Calculated properties

Crystal, Symmetry, System, Functional, Remark, Result
InGaZnO4 in a low-density amorphous state at 5.53 g/cm³, -, "O atom (of a hydroxyl; neighbours Zn at 1.93 Å (which has 4 O), Zn at 1.98 Å (5 O); H at 0.973 Å; 0.97 Å from the defect) at interstitial H (charge -1; as a hydroxyl; nearest metals Zn at 2.4 Å, Zn at 2.6 Å, In at 2.8 Å, Zn at 3.2 Å and In at 3.3 Å)", r²SCAN ΔSCF, "a learned potential made the glass; metals trap two of the electrons, and in HSE06 such forms are almost never as stable as charge +1; without the cell's charged background, about 0.2 eV higher per unit of positive charge", core-level O 1s binding-energy shift (relative to its element's mean in the defect-free film) 0.64 eV
B4 ZnO, -, "Na(Zn)-H(i) pair, charge 0, atom: O with 1 H at 0.98 Å, 3 Zn at 2.10 to 2.11 Å and 1 Na at 2.27 Å, 1.0 Å from the defect", PBEsol ΔSCF on r²SCAN geometries, such values missed their lab check, core-level O 1s binding-energy shift (relative to the perfect crystal) 1.65 eV
α-cristobalite SiO2(101) surface with 4.9 single silanol groups per nm², -, "O atom (in C2H6InO3; bonded to H and O; accepting 2 H bonds from O, donating an H bond to O) of the adsorbed product of the step O-InMe2* + O3 → O-InMe(CH2-OOOH)* (earlier: InMe3 binds at O-H and loses Me as CH4), at a coverage of 0.61/nm²", r²SCAN ΔSCF on r²SCAN+rVV10 geometries, not checked against measurements; the product may have lower forms, core-level O 1s binding-energy shift (relative to O bonded to O in gaseous O3) -2.97 eV; initial-state part of the O 1s shift (relative to O bonded to O in gaseous O3) -1.18 eV; final-state (screening) part of the O 1s shift (relative to O bonded to O in gaseous O3) -1.79 eV
bare Ru(0001) surface, -, "O atom (in CH2O; bonded to C, and to 2 Ru of the surface) of the adsorbed product of the step OMe* → H2C=O* + H* (earlier: OMe is adsorbed alone), at a coverage of 0.99/nm²", RPBE ΔSCF on r²SCAN+rVV10 geometries, not checked against measurements; the product may have lower forms, "core-level O 1s binding-energy shift (relative to O bonded to H and C in gaseous MeOH, after adding the adsorbate-free surface's work function) -3.52 eV"
pristine monoclinic ZrO2(-111), -, "O atom (in C2H3O2; bonded to C, and to Zr of the surface; one of 2 alike) of reacted acetic acid (split into C2H3O2 (on Zr) and H (on O)), at a coverage of 0.75/nm²", HSE06 ΔSCF on r²SCAN+rVV10 geometries, not checked against measurements; other products may be lower, core-level O 1s binding-energy shift (relative to O bonded to C in gaseous AcOH) -1.09 eV
amorphous In-Ga-Zn oxide (In:Ga:Zn = 4:1:1), -, "O atom (neighbours Ga at 1.82 Å (which has 4 O), Zn at 2.07 Å (5 O), In at 2.10 Å (6 O); 2.65 Å from the defect) at interstitial H (charge -1; as H on metal; nearest metals In at 1.7 Å, In at 2.1 Å, In at 3.1 Å, Ga at 3.2 Å and Ga at 3.4 Å)", r²SCAN ΔSCF, "not checked against measurements; a learned potential made the glass; usually not the lowest form at this charge; without the cell's charged background, about 0.2 eV higher per unit of positive charge", core-level O 1s binding-energy shift (relative to its element's mean in the defect-free film) -0.19 eV
HfSiO4, I41/amd, "Ge on Hf's site, charge 0, atom: O with 1 Si at 1.66 Å, 1 Ge at 1.92 Å and 1 Hf at 2.35 Å, 1.9 Å from the defect", HSE06 ΔSCF on r²SCAN geometries, such values missed their lab check, core-level O 1s binding-energy shift (relative to the perfect crystal) 0.43 eV
nitrided SiO2 film on the Si(001) substrate, -, added O atom (bonded to 2 Si at 1.63 Å with an angle of 135°; 1.9 Å into the amorphous SiO2 from the interface) at an N dangling bond (backed by two Si) with O in place of the N (charge 0; 1.9 Å into the amorphous SiO2 from the interface) in a stack, r²SCAN ΔSCF on HSE06 geometries, atoms' shifts narrowly missed their lab check; one small model of the interface, core-level O 1s binding-energy shift (relative to the mean line inside the amorphous SiO2 without the defect) -0.29 eV
"hydroxylated α-Al2O3(0001), with 15.3 bridging OH per nm²", -, "O atom (in Cl2HHfO; bonded to H and Hf; accepting an H bond from O) of the adsorbed product of the step O-HfCl3* + H2O → O-HfCl2(OH)* + HCl (earlier: HfCl4 binds at O-H and loses Cl as HCl), coverage 0.73 per nm²", PBEsol ΔSCF on r²SCAN+rVV10 geometries, not checked against measurements; the product may have lower forms, core-level O 1s binding-energy shift (relative to O bonded to 2 H in gaseous H2O) -4.07 eV
amorphous HfO2 between TiN(001) electrodes with 5.2 more O per nm², -, O atom (bonded to 1 Ti at 1.74 Å and 1 Hf at 2.12 Å with an angle of 151°; 1.7 Å from the defect's centre; 1.9 Å into the amorphous HfO2 from the electrode's outer plane) at a Ti vacancy (in the electrode's outer plane) in a stack, PBEsol ΔSCF on r²SCAN geometries, "atoms' shifts narrowly missed their lab check; one small model of the interface; the stack has a lower, rebuilt form; atoms move off their sites", core-level O 1s binding-energy shift (relative to the same atom without the defect) -0.09 eV; initial-state part of the O 1s shift (relative to the same atom without the defect) -0.21 eV; final-state (screening) part of the O 1s shift (relative to the same atom without the defect) 0.12 eV
hydroxylated (-111) face of monoclinic-phase HfO2 bearing 2.3 terminal and 2.3 bridging OH groups per square nanometer, -, "O atom (bonded to C, and to Hf of the surface; one of 2 alike) of intact adsorbed CO2, at a coverage of 0.76/nm²", r²SCAN ΔSCF on r²SCAN+rVV10 geometries, "not checked against measurements; at best metastable, as a reacted form is lower", core-level O 1s binding-energy shift (relative to O bonded to C in gaseous CO2) -4.44 eV; initial-state part of the O 1s shift (relative to O bonded to C in gaseous CO2) -1.87 eV; final-state (screening) part of the O 1s shift (relative to O bonded to C in gaseous CO2) -2.57 eV